amorphous Ga19Te81; r2SCAN with HSE06's shift (remark: a learned potential made the glass); refractive index at 1550 nm 4.334
amorphous Ge27Te40Se33; r2SCAN with HSE06's shift (remark: a learned potential made the glass); refractive index at 1550 nm 3.417
amorphous Ge37As11Te27Se25; r2SCAN with HSE06's shift (remark: a learned potential made the glass); refractive index at 1550 nm 3.763
a-Ge₄₈Te₁₄Se₃₈; r2SCAN with HSE06's shift (remark: a learned potential made the glass); refractive index at 1550 nm 3.737
a-Ge₁₁Sb₄₀Te₄₉; r2SCAN with HSE06's shift (remark: a learned potential made the glass); refractive index at 1550 nm 5.238
a-Si₁₁Te₈₉; r2SCAN with HSE06's shift (remark: a learned potential made the glass); refractive index at 1550 nm 4.398
a-As₄₉Te₄₀Se₁₁; r2SCAN with HSE06's shift (remark: a learned potential made the glass); refractive index at 1550 nm 4.267
a-Ge₅₀Si₁₀Se₄₀; r2SCAN with HSE06's shift (remark: a learned potential made the glass); refractive index at 1550 nm 3.889
a-In₁₆Ge₁₈Te₃₅S₃₁; r2SCAN with HSE06's shift (remark: a learned potential made the glass); refractive index at 1550 nm 3.375
a-Ge₃₂As₁₄Se₅₄; r2SCAN with HSE06's shift (remark: a learned potential made the glass); refractive index at 1550 nm 2.874
amorphous Ge29Sb11Se60; r2SCAN with HSE06's shift (remark: a learned potential made the glass); refractive index at 1550 nm 2.918
amorphous As34Ge15Se51; r2SCAN with HSE06's shift (remark: a learned potential made the glass); refractive index at 1550 nm 2.834
amorphous Sb23Ge10Se67; r2SCAN with HSE06's shift (remark: a learned potential made the glass); refractive index at 1550 nm 3.004
a-Sb₅Te₈₀Se₁₅; r2SCAN with HSE06's shift (remark: a learned potential made the glass); refractive index at 1550 nm 4.757
a-As₁₃Sb₃₁Se₅₆; r2SCAN with HSE06's shift (remark: a learned potential made the glass); refractive index at 1550 nm 3.323
a-Ag₅Sn₅Se₇₈S₁₂; r2SCAN with HSE06's shift (remark: a learned potential made the glass); refractive index at 1550 nm 3.170
a-Si₃₁Te₆₉; r2SCAN with HSE06's shift (remark: a learned potential made the glass); refractive index at 1550 nm 2.976
a-Sb₃₉Te₆₁; r2SCAN with HSE06's shift (remark: a learned potential made the glass); refractive index at 1550 nm 5.141
a-Sn₁₃Ge₃₇Te₂₉Se₂₁; r2SCAN with HSE06's shift (remark: a learned potential made the glass); refractive index at 1550 nm 4.448
a-Ge₃₄As₃₆Se₃₀; r2SCAN with HSE06's shift (remark: a learned potential made the glass); refractive index at 1550 nm 3.640
a-Ge₅Sb₅₈S₃₇; r2SCAN with HSE06's shift (remark: a learned potential made the glass); refractive index at 1550 nm 4.308
amorphous As24Sb22Ge5Se49; r2SCAN with HSE06's shift (remark: a learned potential made the glass); refractive index at 1550 nm 3.294
a-Ga₃₀Ge₂₇Te₃₅Se₈; r2SCAN with HSE06's shift (remark: a learned potential made the glass); refractive index at 1550 nm 4.041
a-Ge₃₉As₂₂Se₃₉; r2SCAN with HSE06's shift (remark: a learned potential made the glass); refractive index at 1550 nm 3.747
a-As₁₀Sb₄₈Te₂₇Se₁₅; r2SCAN with HSE06's shift (remark: a learned potential made the glass); refractive index at 1550 nm 4.956
a-As₂₄Se₄₀S₃₆; r2SCAN with HSE06's shift (remark: a learned potential made the glass); refractive index at 1550 nm 2.488
a-Ge₅Se₉₅; r2SCAN with HSE06's shift (remark: a learned potential made the glass); refractive index at 1550 nm 2.599
a-Sb₃₄Te₅₈S₈; r2SCAN with HSE06's shift (remark: a learned potential made the glass); refractive index at 1550 nm 4.812
a-Ga₁₅Sb₃₃Te₄₄Se₈; r2SCAN with HSE06's shift (remark: a learned potential made the glass); refractive index at 1550 nm 4.408
amorphous Ge47Sb15Se38; r2SCAN with HSE06's shift (remark: a learned potential made the glass); refractive index at 1550 nm 4.085
amorphous As23Ge11Se66; r2SCAN with HSE06's shift (remark: a learned potential made the glass); refractive index at 1550 nm 2.685
a-Ge₃₁Sb₁₄Se₅₅; r2SCAN with HSE06's shift (remark: a learned potential made the glass); refractive index at 1550 nm 3.373